Simulation summary

SnCaSr (Pnma) | vdW-DF3-opt1 (remark: doubtful: it includes the strain energy of another functional's geometry) | heat of formation -0.76 eV/atom